Benchmark for InMnAu2 (Fm-3m)

Lattice constant a
- calculated, PBEsol: 6.516 Å
- lab: 6.644 Å (L21, 298 K)